Calculated properties

formation of [SbF$_4$(OH)$_2$]⁻ and H$_2$O from [SbF$_3$(OH)$_3$]⁻ and HF in aqueous media | ωB97M-V/SMD//B3LYP-D4 with 12 explicit outer waters plus a DLPNO-CCSD(T) correction found without them (remark: not checked against measurements, and ωB97M-V/SMD's mean absolute error on binding constants is 1.8 log units) | base-10 logarithm of the equilibrium constant at 25 °C 1.7
bare Ru(0001), bis(diethylamino)silane adsorbed, 1.57 nm² cell | r²SCAN+rVV10 | adsorption-induced change in cell dipole moment, positive with the positive end outward 0.85 e Å | adsorbate-induced work function shift -0.98 eV | zero-point energy (ZPE) contribution to the adsorption energy -0.12 eV | entropy change upon adsorption within the harmonic approximation, T = 250 °C, p = 1 bar -217 J/(mol K)
Mg single atom on pristine 1H-phase TaS$_2$ monolayer, free-standing, initial adsorption site, periodic layer of 48 atoms per supercell | rev-vdW-DF2 | vacuum level on the atom's side minus Fermi level 5.07 eV
Cu substituting for one Mo atom at a depth of 5.0 Å in Si-terminated tetragonal MoSi$_2$(112) | r²SCAN+rVV10 on rescaled rev-vdW-DF2 geometries (remark: the same calculation in rev-vdW-DF2 missed its lab check on pure metals) | ΔE$_{sub}$ (Cu from Cu(s), Mo to Mo(s)) 3.21 eV
Ta(CH3C(CH2)(CH3)N)(N(CH3)2)3 adsorbed on Al-terminated Al3Ta(110) | rev-vdW-DF2 (remark: some starts fell apart, so it may be short-lived) | longest intra-adsorbate C-N bond length 1.50 Å
gas-phase reaction SbH2(SiH3) → SbH + SiH4 | PBE0-D3(BJ) (remark: not checked against measurements) | ΔrH(298 K) 129.8 kJ mol⁻¹ | ΔS(298 K, 1 bar) for the reaction 111 J/(mol K)
Nb(CH$_3$)$_3$Cl$_2$* + SiH$_3$* → Nb(CH$_3$)$_3$Cl* + SiH$_3$Cl* step on the (10$\bar{1}$2) surface of NbSi$_2$ with Si termination | rev-vdW-DF2 (remark: the barrier may be too low, as DFT didn't follow the whole path) | Nb–Cl distance in the transition state, breaking bond 4.49 Å | Cl–Si distance in the transition state, forming bond 2.49 Å | imaginary frequency of the transition state (magnitude, rigid slab) 64 cm^-1 | net Bader charge of the adsorbate at the transition state -1.35 e | zero-point energy correction to the forward activation energy -0.05 eV
clean NiAl(110) surface, C atom (bonded to 3 H and C; one of 4 alike) of intact adsorbed Si(OEt)4, coverage = 1.08/nm2 | r²SCAN on r²SCAN+rVV10 geometries (remark: partly dissociated, with a bond stretched by over 18%) | ground-state Bader charge of C 0.02 e | CLS_max − CLS_min for C 1s over like atoms (initial state) 0.40 eV
the reaction CHNH2* → CHNH* + H* on Mo/N-terminated β-Mo2N(001) | harmonic transition-state theory on optB88-vdW//rev-vdW-DF2 (remark: the same calculation in rev-vdW-DF2 missed its lab check on barriers) | log10 k$_{fwd}$ (s⁻¹) at 200 °C 6.4 | log10 k$_{fwd}$ (s⁻¹) at 300 °C 7.6 | log10 k$_{fwd}$ (s⁻¹) at 400 °C 8.4 | log10 k$_b$ (s⁻¹ per site, unit coverages) at 300 °C 0.7
dissociative electron attachment to gas-phase WHF$_5$ yielding F⁻ and WHF$_4$ | CCSD(T)//ωB97X-D3(BJ) (remark: not checked against measurements) | thermodynamic threshold energy at 0 K 0.92 eV
single gas-phase pair of neutral Ne and I atoms, lowest-lying state found, measured from the free-atom dissociation limit | scalar-relativistic CCSD(T) (remark: not checked against measurements) | E$_{int}$ at R = 0.5 Å 1033.0 eV | E$_{int}$ at R = 0.6 Å 597.1 eV | E$_{int}$ at R = 0.7 Å 370.2 eV | E$_{int}$ at R = 0.8 Å 235.1 eV | E$_{int}$ at R = 0.9 Å 146.7 eV | E$_{int}$ at R = 1 Å 91.50 eV
reaction Mo(acac)3(g) + 9/2 N2H4(g) → Mo(s) + 9 HCN(g) + 6 CO(g) + 15 H2(g), acac: acetylacetonate | optB88-vdW//rev-vdW-DF2 (remark: this method missed its lab check, putting depositions too far uphill) | ΔE$_{rxn}$ (electronic) 20.34 eV | free energy change of the reaction at 200 °C, 1 bar of each gas -0.45 eV | free energy change of the reaction at 300 °C, 1 bar of each gas -3.90 eV | free energy change of the reaction at 400 °C, 1 bar of each gas -7.37 eV
SiH(GeH$_3$)$_2$-H + HF (Si-H cleavage in water, SiGe cluster model), microsolvated by 3 extra waters, 1 mol/L etchant, associative route | B3LYP-D4/C-PCM (remark: this method missed its lab check) | G(top) − G(bottom) at 25 °C for the two points that set the ωB97M-V barrier 98.7 kJ mol⁻¹
bare W(110) slab, reaction HfCp(NMe2)3 → C11H22HfN3* + H* (by C-H scission; HfCp(NMe2)3 = (cyclopentadienyl)tris(dimethylamido)hafnium) at a full inhibitor layer of ethanethiol (bound by EtSH → C2H5S* + ½ H2; 6.1 per nm²), 1.48 nm² supercell | r²SCAN+rVV10 (remark: not checked against measurements; an unconfirmed saddle) | ΔE‡ relative to the separated reactants 2.22 eV | reaction barrier from the adsorbed state 2.73 eV | ΔE$_{TS}$, inhibited minus uninhibited surface, each at its best site 5.44 eV
gas-phase dissociative ionization e⁻ + MoCpBr → MoCp + Br⁺ + 2 e⁻ | CCSD(T)//ωB97X-D3(BJ) (remark: not checked against measurements) | thermodynamic threshold energy at 0 K 16.47 eV
amorphous HfO$_2$ surface with OH at an areal density of 6.7 nm⁻², surface O atom (bonded to H and Hf, and to Hf of the adsorbate; donating an H bond to O; level with the adsorbate-free surface's top heavy atom) beside intact adsorbed Hf(NMe2)4, coverage = 0.84/nm2 | r²SCAN+rVV10 (remark: one small patch, and a learned potential made the glass; at best metastable, as a reacted form is lower; a bond of the surface opens) | oxygen–hydrogen bond length 1.00 Å | oxygen–hafnium bond length 2.08 Å | length of the O-Hf bond to the adsorbed species 2.14 Å | H···A contact length of the donated hydrogen bond (A = O) 1.58 Å
a-InGaZnO$_4$, O atom (bonded to 3 In and 1 Ga; 3.26 Å from the defect) at an O vacancy (charge 0; the missing O was bonded to 3 In and 1 Ga; nearest metals In at 1.9 Å, In at 2.0 Å, In at 2.5 Å, Ga at 2.5 Å and Ga at 2.9 Å) | r2SCAN (remark: not checked against measurements; a learned potential made the glass; with the core hole its sign may differ) | O 1s binding energy shift in the initial-state approximation, relative to the O mean in the pristine film -0.04 eV | initial-state chemical shift of the O 1s XPS binding energy from the same atom's defect-free value 0.03 eV
amorphous In-Ga-Zn-O (In:Ga:Zn = 1:1:2), Zn atom (neighbours O at 1.84, 1.92 and 1.95 Å; nearest metal In at 2.89 Å; 2.16 Å from the defect) at an O vacancy (charge +1; the missing O was bonded to 1 In, 1 Ga and 2 Zn; nearest metals Ga at 1.7 Å, Zn at 2.2 Å, In at 2.4 Å, Zn at 2.9 Å and Ga at 3.2 Å) | HSE06 on r²SCAN geometries (remark: a learned potential made the glass; this form is never the stable one in HSE06) | s-orbital spin population in the atom's PAW sphere 0.008 electrons | p component of the local spin magnetization in the PAW sphere 0.019 electrons | net spin of d character in the atom's projector augmented-wave sphere 0.011 electrons
breakdown of surface-bound AlH(CH$_3$)$_2$ to adsorbed AlH(CH$_3$) and CH$_3$ fragments on Al-terminated θ-CuAl$_2$(001) already covered by 2.2 × 10¹⁴ acac ligands/cm², 1.83 nm² cell, acac: acetylacetonate | harmonic transition-state theory on RPBE//rev-vdW-DF2 (remark: the layer has a lower arrangement that the search missed; the surface itself rearranges; counts from the reactant's rearranged layer) | log10 of the reactive sticking probability at 300 °C, assuming no blocking by the layer -5.9
a C dangling bond (backed by three Si) with added H near the interface of SiO2 on the polar faces of 4H-SiC, 0.9 Å into the 4H-SiC from interface 2, the C face, (000-1), of 4H-SiC against SiO2 | r2SCAN (remark: one site in one model; shallow levels aren't counted; a lower structure may be missing) | stable charge state across the 4H-SiC band gap 0.00 e
SiGe (F-43m) at a substitutional Ga doping level of 7.3×10²⁰ cm⁻³ (Ge-site dopant fraction x = 3.12%), ordered alloy supercell, periodic charge-neutral doping, pristine r2SCAN lattice constants, SOC not included | r2SCAN (remark: not checked against measurements) | impurity scattering potential for holes (rms matrix element times cell volume) at q = 0.57 Å⁻¹ and 0.34 eV from the valence band edge 58 eV Å³
reaction Ir(MeCp)(chd)* → Ir(chd)* + (MeCp)* on Ir(211), chd: 1,3-cyclohexadiene | r²SCAN+rVV10//rev-vdW-DF2 (remark: this method puts whole depositions too far uphill) | reaction energy E$_{rxn}$, non-interacting separate adsorbates -1.47 eV
amorphous Al2O3 with 7.2 OH per nm², reaction O-[C6H15Si]* + MoCl5 → O-MoCl4* + [C6H15Si]Cl at a full inhibitor layer of butyl(dimethylamino)dimethylsilane (bound by SiMe2(nBu)(NMe2) + H* → SiC6H15* + C2H7N; 2.7 per nm²), 1.11 nm² cell | optB88-vdW//r²SCAN+rVV10 (remark: not checked against measurements; an unconfirmed saddle; one patch of a glass that a learned potential made; the slab has a lower form) | ΔE‡ relative to the separated reactants 1.01 eV | reaction barrier from the adsorbed state 1.84 eV
the gas-phase reaction Zn(GeH3)Cl → ZnCl + GeH3 | a collision-limit estimate on CCSD(T)//PBE0-D3(BJ) (remark: not checked against measurements) | log10(k∞,max/s⁻¹) at 200 °C -15.2 | log10(k∞,max/s⁻¹) at 300 °C -9.5 | log10(k∞,max/s⁻¹) at 400 °C -5.4
4-atom rhodium nucleus on the surface of monolayer MoTe$_2$, lowest-energy geometry found, no chemical reaction with the support | PBEsol (remark: the same calculation in r2SCAN+rVV10 missed its lab check; rests on an intact structure that is metastable against reacting with the surface; the flat form isn't level) | E_(N−1) + E$_1$ − E$_N$ (adsorbed clusters and isolated adatom) 1.42 eV
aqueous cleavage of the Si-Si bond of SiH2-SiH2 in the ring SiH2(SiH2)4 (a cluster model of amorphous silicon) by F⁻, microsolvated by 3 extra waters, 1 mol/L etchant, associative route | LC-ωPBE-D3(BJ)/SMD//B3LYP-D4 (remark: this method missed its lab check; the change with temperature is unreliable) | log10 of the pseudo-first-order Eyring rate constant per bond in s⁻¹ at 80 °C and 1 mol/L etchant -3.5
second transition state in the aqueous cleavage of the Si-H bond of Si(OH)3-H by F⁻, 3 further explicit waters, etchant at 1 mol/L, associative path; at this point: Si-H breaks | ωB97M-V/SMD//B3LYP-D4 | Si(central)–H(leaving) Wiberg index 0.18 | IAO partial charge of the central Si 1.90 e | IAO charge on the leaving H -0.44 e
hexagonal pentatitanium trisilicide (space group P6$_3$/mcm), Au replacing Si, Δμ$_i$ ≤ 0 and vacancy E$_f$ ≥ 0 as the only bounds on the rich limits, no limits from other compounds | PBEsol on r²SCAN geometries (remark: not checked against measurements) | heat of solution of bulk gold at the Ti-rich limit -0.57 eV | heat of solution of bulk gold at the Si-rich limit 1.66 eV
a-Si$_3$N$_4$ with 4.3 NH$_2$/nm² and 4.3 NH/nm², reaction Ru(cymene)(chd) → Ru(cymene)* + chd (Ru(cymene)(chd) = (1,3-cyclohexadiene)(p-cymene)ruthenium), in-plane cell area 1.16 nm², pressure of the gas 10 Pa | transition-state theory on optB88-vdW//r²SCAN+rVV10 (remark: r2SCAN+rVV10 missed its lab check on sticking probabilities; a lower path may exist; its edge-sharing tetrahedra may be unusually reactive; one patch of a glass that a learned potential made; the slab has a lower form; with estimated vibrations) | common logarithm of the net per-site reaction rate in s⁻¹ at 150 °C, competition from other reactions ignored -24.6 | common logarithm of the net per-site reaction rate in s⁻¹ at 250 °C, competition from other reactions ignored -19.9 | common logarithm of the net per-site reaction rate in s⁻¹ at 350 °C, competition from other reactions ignored -16.7 | common logarithm of the net per-site reaction rate in s⁻¹ at 450 °C, competition from other reactions ignored -14.4
TiHBr$_3$* -> TiBr$_3$* + H* on γ-TiAl(110) with Al termination | harmonic transition-state theory on rev-vdW-DF2 (remark: this method missed its lab check on barriers) | log10 k$_{fwd}$ (s⁻¹) at 200 °C 8.6 | log10 k$_{fwd}$ (s⁻¹) at 300 °C 9.4 | log10 k$_{fwd}$ (s⁻¹) at 400 °C 9.9 | log10 k$_b$ (s⁻¹ per site, unit coverages) at 300 °C 8.3
SiO$_2$/Si(110), Si dangling bond (backed by three Si, a centre of the Pb family) near the interface, 0.9 Å into the Si from interface 1, total charge 0, reaction: Si• + H2 → Si-H + H | LC-ωPBE (remark: one path at one site in one model; the released atom ends up bonded, not free; the same calculation in HSE06 missed its lab check) | ΔE$_{IS}$ vs. DB⁰ + H$_2$(g) 0.32 eV | E$_{TS}$ relative to neutral DB + H$_2$(g) 1.20 eV | ΔE$_{FS}$ vs. DB⁰ + H$_2$(g) 0.37 eV | reaction energy for infinitely separated reactants and products 0.96 eV
a-TiO$_2$ slab with 4.1 surface OH per nm², reaction O-H* + HfCp(NMe2)3 → O-Hf(C5H5)(NMe2)2* + HNMe2 (HfCp(NMe2)3 = (cyclopentadienyl)tris(dimethylamido)hafnium), in-plane cell area 1.46 nm², pressure of the gas 10 Pa | transition-state theory on optB88-vdW//r²SCAN+rVV10 (remark: r2SCAN+rVV10 missed its lab check on sticking probabilities; an upper limit; no saddle was found; one patch of a glass that a learned potential made) | log10 of the probability of reaction per gas-surface collision at 250 °C 0.0